DFT results

Calculations on the Ga<sub>Zr</sub>–Nb<sub>Zr</sub> center in monoclinic ZrO<sub>2</sub> (space group #14) (lowest-energy configuration for each charge state) with DD-r2SCAN (remark: not checked against measurements) yield a relaxation volume ΔV<sub>rel</sub> of the 0 charge state of -6.0 Å³, a formation energy sensitivity to equibiaxial tensile strain in the (001) plane for the defect with charge 0, ∂E<sub>form</sub>/∂ε of 232 meV/% and a strain derivative of the defect formation energy under uniaxial tension along [100], charge state 0 of 43 meV/%.
With DFT-r2SCAN, we obtain for the S<sub>Si</sub>–S<sub>Si</sub> center in Si (lowest-energy configuration for each charge state) a relaxation volume ΔV<sub>rel</sub> of the +1 charge state, Fermi energy at the valence band edge of -0.1 Å³, a defect relaxation volume in charge state +1 at E<sub>F</sub> = E<sub>CBM</sub> of -2.9 Å³, a sensitivity of the defect formation energy to biaxial tensile strain in the (001) plane, charge state +1, electron chemical potential at the VBM of 1 meV/%, a strain derivative of the defect formation energy for uniaxial stress along [110] (tensile strain positive), charge state +1, E<sub>F</sub> at the VBM, minimum over defect orientations of -46 meV/% and a formation energy change per unit tensile strain under [110] uniaxial stress, highest value over orientations, q = +1, E<sub>F</sub> at the valence band maximum of 47 meV/%.